Computed values

crystal  symmetry  system  functional  remark  result  expt.
Cs2CrClBr5  I4mm  spins alternating (101) planes  r²SCAN  doubtful: the cells may differ in a second way, such as a distortion that only some of them made, so their differences needn't come from the stated change  mean atomic volume 33 Å^3/atom  -
LiFeO3  R-3  -  MACE-MPA-0+D3(BJ) (machine-learned potential)  without LO-TO splitting  highest phonon wavenumber at q = 0 (without LO–TO splitting) 469 cm⁻¹  -
RbKMoCl4Br2  C2  +2.4% uniaxial strain along [001]  MACE-MPA-0 (machine-learned potential)  -  mean atomic volume 32 Å^3/atom  -
YScO3  Pnma  +1.5% uniaxial strain along [100], other dimensions held  HSE06  -  calculated bandgap energy 6.2 eV  YScO3 (amorphous): band gap = 6.0 eV (film)
CrPt4Ni3  I4/mmm  -1.2% uniaxial strain along [001]  TM  -  net magnetization 0.6 μB/atom  -
CoNiCl6  P-31m  +3% uniaxial strain along [0001]  rev-vdW-DF2+SOC  doubtful: the average over energy may be far from the value at the Fermi level itself, and can even change the other way  DOS near E_F (about ±0.2 eV) 0.503 states/eV per atom  -
TiSi3NbC5  P3m1  -1% uniaxial strain along [0001]  PBEsol  -  DOS near E_F (about ±0.2 eV) 0.323 states/eV per atom; energy relative to the unstrained structure 1.227 meV/atom; uniaxial stress (tension positive) -3.105 GPa  -
ordered Hg0.5Zn0.5S0.5Se0.5  R3m  -  LDA  -  VRH shear modulus G 21.26 GPa; VRH Young's modulus 57.57 GPa; C11 93.02 GPa; C12 46.06 GPa; C13 49.58 GPa; C33 122.4 GPa  -
Au2SnSb  Pmc21  -  LDA  -  DOS near E_F (about ±0.4 eV) 0.414 states/eV per atom  -
Ta3W13  Amm2  -1% uniaxial strain along [010]  PET-MAD-S 1.6 (machine-learned potential)  -  energy relative to the unstrained structure 1.419 meV/atom; uniaxial stress (tension positive) -2.859 GPa  -
TiCo2Sn  P4/mmm  +1% biaxial strain in the (001) plane  MACE-MPA-0 (machine-learned potential)  without LO-TO splitting  highest phonon wavenumber at q = 0 (without LO–TO splitting) 256 cm⁻¹  -
In5SiS4  I4/m  -  PET-OMAD-S (machine-learned potential)  -  mean atomic volume 21 Å^3/atom  -